crystal & symmetry & system & method & remark & calculated energy gap [eV] \\
\hline
hafnium gallium nitride (Hf₂GaN) & No. 160 & - & HISS+SOC & - & 0.00 \\
CdSnGeZnS4 & Pm & - & evGW0@r2SCAN & doubtful: differences from other cells or methods may come from unequal k-meshes, smearings or other settings & 1.60 \\
lanthanum yttrium sulfide (La₃YS₆) & No. 156 & -1.5% biaxial strain in the (11-20) plane & r2SCAN50 & - & 5.44 \\
titanium selenide (Ti₂Se₃) & No. 167 & +1% biaxial strain in the (0001) plane, other dimensions held & DFT-HSE06 & doubtful & 0.97 \\
Al₂GaBAs₄ & No. 25 & on the lattice of GaAl2BP4 & DFT-PBEsol & - & 0.41 \\
B₃PAsSb & No. 156 & - & PBEsol+D3(BJ) & - & 0.44 \\
WMo4 & R-3m & - & DFT-HSE06 & - & 0.00 \\
magnesium cadmium zinc sulfide (MgCdZnS₃) & No. 44 & - & DD-r2SCANH & - & 3.76 \\
beryllium copper gallium sulfide (BeCuGaS₃) & No. 8 & on the lattice of BeCuGaSe3 & r2SCAN+SOC & - & 0.87 \\
Si2Te & Cmcm & at 4 GPa & SCAN+rVV10 & - & 0.00 \\
Cd₄ZnS₂Se₃ & No. 160 & - & AK13 & - & 2.04 \\
PtZrS₂Se₂ & No. 12 & - & DFT (LDA) & - & 0.00 \\